Computed values

GaN(0001) with NH₂ (θ = 0.75) and NH₃ (θ = 0.25) coadsorbed on separate surface Ga atoms, etch step *Ga + *NH2 + HF(g) + HF(g) → *Ga-F + HF(g) + NH3(g) (HF turning NH2 into NH3, with a second HF as the proton's relay), 1.05 nm² cell / transition-state theory on RPBE//r2SCAN+rVV10 (remark: not checked against measurements; a barrierless path may exist; a higher saddle may lie on the way; the polar slab has an unscreened field; the saddle covers only a later part of the step) / log₁₀ k at 25 °C (k in s⁻¹, from the initial state): -18.5 / log₁₀ k at 250 °C (k in s⁻¹, from the initial state): -5.2 / log₁₀ k at 600 °C (k in s⁻¹, from the initial state): 1.8
α-cristobalite SiO₂(101) with a single-silanol surface concentration of 4.9 × 10¹⁴ cm⁻², reaction O-AlMe(OiPr)* + H2O → O-AlMe(OH)* + iPrOH (co-reactant's ligand exchange; following O-H* + AlMe2(OiPr) → O-AlMe(OiPr)* + CH4; the grafted Al is bonded to one O and one OH of the surface), 1.63 nm² cell / transition-state theory on r2SCAN+rVV10 (remark: this method missed its lab check on barriers; the products lie above the transition state) / log10 of the first-order rate constant in s⁻¹ for barrier crossing from the adsorbed state at 100 °C: 9.9 / log10 of the first-order rate constant in s⁻¹ for barrier crossing from the adsorbed state at 200 °C: 10.3 / log10 of the first-order rate constant in s⁻¹ for barrier crossing from the adsorbed state at 300 °C: 10.5 / log10 of the first-order rate constant in s⁻¹ for barrier crossing from the adsorbed state at 400 °C: 10.7
(2×1)-reconstructed Si(100) carrying one H on every dimer atom, etch step (*Si)SiCl3 + Cl(g) → *Si• + SiCl4(g) (Cl• breaking the last Si-Si back bond; once the site has reacted with 2 HCl), 1.18 nm² cell / transition-state theory on rev-vdW-DF2//r2SCAN+rVV10 (remark: r2SCAN+rVV10 missed its lab check on barriers; a barrierless path may exist; semilocal DFT tends to lower or remove radicals' barriers; the path was followed in a higher electronic state) / log10 of the first-order rate constant in s⁻¹ for reaction of the adsorbed reactant at 25 °C: 9.4 / log10 of the first-order rate constant in s⁻¹ for reaction of the adsorbed reactant at 250 °C: 10.6 / log10 of the first-order rate constant in s⁻¹ for reaction of the adsorbed reactant at 600 °C: 11.3
bare Si₀.₅Ge₀.₅(001)-2×1 surface, epitaxially strained to silicon (−2.0%), reaction N (adatom) + Si (top layer) → N (top layer) + Si (adatom) (an adatom's exchange into the top layer), 2.36 nm² cell / transition-state theory on RPBE//r2SCAN+rVV10 (remark: not checked against measurements; a bare dimer is flat rather than buckled in some state; may be too high, as neighbouring dimers tilt alike at a saddle; one random arrangement of the alloy) / base-10 logarithm of the rate constant (s⁻¹) at 400 °C, with an intermediate as the initial state: 5.5 / base-10 logarithm of the rate constant (s⁻¹) at 600 °C, with an intermediate as the initial state: 7.3 / base-10 logarithm of the rate constant (s⁻¹) at 800 °C, with an intermediate as the initial state: 8.5 / base-10 logarithm of the rate constant (s⁻¹) at 1000 °C, with an intermediate as the initial state: 9.2
bare InP(110) surface, reaction SiH3(NiPr2) → SiH3* + NiPr2* (dissociative adsorption), 1.47 nm² cell / transition-state theory on r2SCAN+rVV10 (remark: this method missed its lab check on barriers; a lower path may exist) / log₁₀ of the first-order rate constant for reaction from the adsorbed state, in s⁻¹, at 100 °C: -3.0 / log₁₀ of the first-order rate constant for reaction from the adsorbed state, in s⁻¹, at 200 °C: 0.2 / log₁₀ of the first-order rate constant for reaction from the adsorbed state, in s⁻¹, at 300 °C: 2.4 / log₁₀ of the first-order rate constant for reaction from the adsorbed state, in s⁻¹, at 400 °C: 3.9
MgF2(110), ligand transfer F* + B(CH3)3 → CH3* + BF(CH3)2, which hands CH3 to a top Mg atom (originally bonded to 5 F), 1.58 nm² cell / transition-state theory on rev-vdW-DF2//r2SCAN+rVV10 (remark: r2SCAN+rVV10 missed its lab check on barriers; a lower path may exist; the products lie above the transition state) / log10 of the first-order rate constant in s⁻¹ for reaction of the adsorbed reactant at 150 °C: -11.5 / log10 of the first-order rate constant in s⁻¹ for reaction of the adsorbed reactant at 250 °C: -6.8 / log10 of the first-order rate constant in s⁻¹ for reaction of the adsorbed reactant at 350 °C: -3.6
β-Si₃N₄(0001) surface with 6.0 NH₂/nm² and 6.0 NH/nm², reaction N-H* + Al(OiPr)3 → N-Al(OiPr)2* + iPrOH (first ligand exchange), 1.50 nm² cell / transition-state theory on r2SCAN+rVV10 (remark: this method missed its lab check on barriers; the products lie above the transition state) / log10 of the first-order rate constant in s⁻¹ for barrier crossing from the adsorbed state at 100 °C: -1.1 / log10 of the first-order rate constant in s⁻¹ for barrier crossing from the adsorbed state at 200 °C: 1.9 / log10 of the first-order rate constant in s⁻¹ for barrier crossing from the adsorbed state at 300 °C: 3.9 / log10 of the first-order rate constant in s⁻¹ for barrier crossing from the adsorbed state at 400 °C: 5.3
clean (111) surface of Al, reaction B2H6 → H* + B2H5* (dissociative adsorption), 1.10 nm² cell / transition-state theory on rev-vdW-DF2//r2SCAN+rVV10 (remark: r2SCAN+rVV10 missed its lab check on barriers) / log₁₀ of the first-order rate constant for reaction from the adsorbed state, in s⁻¹, at 300 °C: 3.9 / log₁₀ of the first-order rate constant for reaction from the adsorbed state, in s⁻¹, at 400 °C: 5.1
hydroxylated (0001) slab of hexagonal La₂O₃ bearing 10.0 OH per square nanometer of surface, reaction O-H* + O-La(OH)2* → (O)2La(OH)* + H2O (condensation; following O-H* + LaCp3 → O-La(C5H5)2* + CpH and then O-La(C5H5)2* + H2O → O-La(C5H5)(OH)* + CpH and then O-La(C5H5)(OH)* + H2O → O-La(OH)2* + CpH; the grafted La is bonded to one O and two OH of the surface), 1.20 nm² cell / transition-state theory on RPBE//r2SCAN+rVV10 (remark: not checked against measurements; the products lie above the transition state) / lg(k/s⁻¹) at 100 °C: 5.2 / lg(k/s⁻¹) at 200 °C: 6.5 / lg(k/s⁻¹) at 300 °C: 7.3 / lg(k/s⁻¹) at 400 °C: 7.9
monoclinic-phase ZrO₂(1̄11) after hydroxylation, with 2.3 nm⁻² terminal OH, 2.3 nm⁻² bridging OH and 2.3 nm⁻² H₂O, etch step HBr(g) → Br (on 1 Zr) + H (on 1 O) (HBr splitting its H-Br bond, starting over Zr and O), 1.33 nm² cell / transition-state theory on rev-vdW-DF2//r2SCAN+rVV10 (remark: not checked against measurements) / base-10 logarithm of the first-order rate constant in s⁻¹ for reaction of the adsorbed reactant at 25 °C: 11.4 / base-10 logarithm of the first-order rate constant in s⁻¹ for reaction of the adsorbed reactant at 250 °C: 12.0 / base-10 logarithm of the first-order rate constant in s⁻¹ for reaction of the adsorbed reactant at 600 °C: 12.3
otherwise bare InN(101̄0), reaction NH2* + H* → NH* + H2(g) (elimination from an adsorbed fragment; the group's H leaves with the other site's H, and its N atom bonds to that site) at two bonded surface atoms (In-NH2 and N-H), 1.61 nm² cell / transition-state theory on HSE06-D3(BJ)//r2SCAN+rVV10 (remark: not checked against measurements; a higher saddle may lie on the way; the surface rearranged as it relaxed) / lg(k/s⁻¹) at 400 °C: -16.2 / lg(k/s⁻¹) at 550 °C: -10.9 / lg(k/s⁻¹) at 700 °C: -7.2
clean (001) facet of β-Mo₂N, etch step *NH + HCl(g) → Cl (on 2 Mo) + *NH-H (HCl splitting its H-Cl bond; once the site has reacted with 1 HCl), 1.44 nm² cell / transition-state theory on r2SCAN+rVV10 (remark: not checked against measurements; a barrierless path may exist; a higher saddle may lie on the way; a lower path may exist; r2SCAN+rVV10's magnetism here may be an artefact; the saddle covers only a later part of the step; the surface is metastable, as it has a lower form) / log₁₀ k at 25 °C (k in s⁻¹, from the initial state): -9.9 / log₁₀ k at 250 °C (k in s⁻¹, from the initial state): -0.1 / log₁₀ k at 600 °C (k in s⁻¹, from the initial state): 5.1
hydroxylated α-Al₂O₃(0001) surface with 15.3 nm⁻² of bridging OH, reaction O-H* + O-Ta(OH)4* → (O)2Ta(OH)3* + H2O (condensation; following O-H* + TaCl5 → O-TaCl4* + HCl and then O-TaCl4* + H2O → O-TaCl3(OH)* + HCl and then O-TaCl3(OH)* + H2O → O-TaCl2(OH)2* + HCl and then O-TaCl2(OH)2* + H2O → O-TaCl(OH)3* + HCl and then O-TaCl(OH)3* + H2O → O-Ta(OH)4* + HCl; the grafted Ta is bonded to one O and two OH of the surface), 1.37 nm² cell / transition-state theory on HSE06-D3(BJ)//r2SCAN+rVV10 (remark: not checked against measurements; the products lie above the transition state) / log₁₀[k(100 °C)/s⁻¹] for the barrier-crossing step: 6.8 / log₁₀[k(200 °C)/s⁻¹] for the barrier-crossing step: 8.1 / log₁₀[k(300 °C)/s⁻¹] for the barrier-crossing step: 8.9 / log₁₀[k(400 °C)/s⁻¹] for the barrier-crossing step: 9.5
clean (110)-oriented AlSb surface, reaction GaCl3(g) → GaCl2* + Cl* (dissociative adsorption; GaCl2 goes to the Sb atom and Cl to the Al atom) at two bonded surface atoms (bare Al and bare Sb), 1.61 nm² cell / transition-state theory on RPBE//r2SCAN+rVV10 (remark: r2SCAN+rVV10 missed its lab check on barriers; the saddle may be that of another motion) / log₁₀ of the first-order rate constant for reaction from the adsorbed state, in s⁻¹, at 400 °C: 10.9 / log₁₀ of the first-order rate constant for reaction from the adsorbed state, in s⁻¹, at 550 °C: 11.3 / log₁₀ of the first-order rate constant for reaction from the adsorbed state, in s⁻¹, at 700 °C: 11.6
bare monoclinic HfO2(-111), reaction AlMe2(OiPr) → AlMe(OiPr)* + Me* (dissociative adsorption), 1.31 nm² cell / transition-state theory on RPBE//r2SCAN+rVV10 (remark: r2SCAN+rVV10 missed its lab check on barriers; a lower path may exist) / log10 of the first-order rate constant in s⁻¹ for barrier crossing from the adsorbed state at 100 °C: 1.7 / log10 of the first-order rate constant in s⁻¹ for barrier crossing from the adsorbed state at 200 °C: 4.0 / log10 of the first-order rate constant in s⁻¹ for barrier crossing from the adsorbed state at 300 °C: 5.5 / log10 of the first-order rate constant in s⁻¹ for barrier crossing from the adsorbed state at 400 °C: 6.6
hydroxylated β-Ga₂O₃(010) with 5.8 terminal and 5.8 bridging OH/nm², reaction O-Sn(OMe)3* + H2O → O-Sn(OH)(OMe)2* + MeOH (co-reactant's ligand exchange; following O-H* + Sn(OMe)4 → O-Sn(OMe)3* + MeOH; the grafted Sn is bonded to two O and one OH of the surface), 1.37 nm² cell / transition-state theory on rev-vdW-DF2//r2SCAN+rVV10 (remark: r2SCAN+rVV10 missed its lab check on barriers) / log₁₀ of the first-order rate constant for reaction from the adsorbed state, in s⁻¹, at 300 °C: 4.2 / log₁₀ of the first-order rate constant for reaction from the adsorbed state, in s⁻¹, at 400 °C: 5.3
bare wurtzite ZnO(10-10), reaction H2O → OH* + H* (dissociative adsorption), 1.34 nm² cell / transition-state theory on rev-vdW-DF2//r2SCAN+rVV10 (remark: r2SCAN+rVV10 missed its lab check on barriers; a higher saddle may lie on the way; a lower path may exist) / log10 of the first-order rate constant in s⁻¹ for barrier crossing from the adsorbed state at 100 °C: 6.9 / log10 of the first-order rate constant in s⁻¹ for barrier crossing from the adsorbed state at 200 °C: 8.3 / log10 of the first-order rate constant in s⁻¹ for barrier crossing from the adsorbed state at 300 °C: 9.2 / log10 of the first-order rate constant in s⁻¹ for barrier crossing from the adsorbed state at 400 °C: 9.8
hydroxylated rutile-SnO₂(110) carrying 4.7 terminal OH nm⁻² and 4.7 bridging OH nm⁻², reaction O-InMe(dmp)* + H2O → O-In(OH)(dmp)* + CH4 (co-reactant's ligand exchange; following O-H* + InMe2(dmp) → O-InMe(dmp)* + CH4; the grafted In is bonded to two OH of the surface; dmp = 3-dimethylaminopropyl), 1.29 nm² cell / transition-state theory on RPBE//r2SCAN+rVV10 (remark: r2SCAN+rVV10 missed its lab check on barriers; a higher saddle may lie on the way; a lower path may exist; sensitive to the slab's thickness) / log₁₀ of the first-order rate constant for reaction from the adsorbed state, in s⁻¹, at 300 °C: 0.4 / log₁₀ of the first-order rate constant for reaction from the adsorbed state, in s⁻¹, at 400 °C: 2.2
β-ZrF₄(100) decorated with a single ZrF₄ unit, ligand transfer F* + Zn(C2H5)2 → C2H5* + ZnF(C2H5), which hands C2H5 to the added Zr atom (originally bonded to 6 F), 1.54 nm² cell / transition-state theory on r2SCAN+rVV10 (remark: this method missed its lab check on barriers; a lower path may exist; the products lie above the transition state) / log10 of the first-order rate constant in s⁻¹ for reaction of the adsorbed reactant at 150 °C: 10.2 / log10 of the first-order rate constant in s⁻¹ for reaction of the adsorbed reactant at 250 °C: 10.6 / log10 of the first-order rate constant in s⁻¹ for reaction of the adsorbed reactant at 350 °C: 10.9
O-precovered Pt(111) (θ_O = 0.25 ML, fcc hollow, 2×2), reaction Pt(MeCp)Me3 → C9H15Pt* + H* (dissociative adsorption), 1.07 nm² cell / transition-state theory on r2SCAN+rVV10 (remark: this method missed its lab check on barriers; its electronic state is in doubt) / log₁₀ of the first-order rate constant for reaction from the adsorbed state, in s⁻¹, at 100 °C: -0.4 / log₁₀ of the first-order rate constant for reaction from the adsorbed state, in s⁻¹, at 200 °C: 2.4 / log₁₀ of the first-order rate constant for reaction from the adsorbed state, in s⁻¹, at 300 °C: 4.2 / log₁₀ of the first-order rate constant for reaction from the adsorbed state, in s⁻¹, at 400 °C: 5.5
bare GaAs(110), etch step *GaCl2 + Cl2(g) → *GaCl2-Cl + Cl (on 1 As), where Cl is shared with Ga (Cl2 splitting its Cl-Cl bond; once the site has reacted with 2 Cl2), 1.35 nm² cell / transition-state theory on HSE06-D3(BJ)//r2SCAN+rVV10 (remark: not checked against measurements; a barrierless path may exist; a higher saddle may lie on the way; a lower path may exist; the molecule first splits at other atoms; the saddle covers only a later part of the step) / log₁₀ k at 25 °C (barrier crossing from the start of the path, k in s⁻¹): 7.4 / log₁₀ k at 250 °C (barrier crossing from the start of the path, k in s⁻¹): 9.6 / log₁₀ k at 600 °C (barrier crossing from the start of the path, k in s⁻¹): 10.8
bare RuO₂(110) surface, reaction N2H4 → NHNH2* + H* (dissociative adsorption), 1.18 nm² cell / transition-state theory on r2SCAN+rVV10 (remark: this method missed its lab check on barriers; r2SCAN+rVV10's magnetism here may be an artefact) / log₁₀ of the first-order rate constant for reaction from the adsorbed state, in s⁻¹, at 100 °C: 9.8 / log₁₀ of the first-order rate constant for reaction from the adsorbed state, in s⁻¹, at 200 °C: 10.4 / log₁₀ of the first-order rate constant for reaction from the adsorbed state, in s⁻¹, at 300 °C: 10.8 / log₁₀ of the first-order rate constant for reaction from the adsorbed state, in s⁻¹, at 400 °C: 11.1
Ge(110) with a monolayer of H (one on each outermost Ge atom), etch step (*Ge)(*GeH)GeF2 + HF(g) + HF(g) → (*Ge)GeF3 + *GeH2 + HF(g) (HF breaking the Ge-Ge chain bond, with a second HF as the proton's relay; once the site has reacted with 1 HF), 1.36 nm² cell / transition-state theory on HSE06-D3(BJ)//r2SCAN+rVV10 with a ωB97M-V cluster correction (remark: r2SCAN+rVV10 missed its lab check on barriers) / base-10 logarithm of the first-order rate constant in s⁻¹ for reaction of the adsorbed reactant at 25 °C: -24.6 / base-10 logarithm of the first-order rate constant in s⁻¹ for reaction of the adsorbed reactant at 250 °C: -9.0 / base-10 logarithm of the first-order rate constant in s⁻¹ for reaction of the adsorbed reactant at 600 °C: -0.7
clean (110) surface of W, reaction NMe2* + H* → HNMe2 (ligand's removal by adsorbed hydrogen; following HNMe2 → NMe2* + H*), 1.13 nm² cell / transition-state theory on RPBE//r2SCAN+rVV10 (remark: not checked against measurements) / lg(k/s⁻¹) at 100 °C: -4.8 / lg(k/s⁻¹) at 200 °C: -0.8 / lg(k/s⁻¹) at 300 °C: 1.8 / lg(k/s⁻¹) at 400 °C: 3.6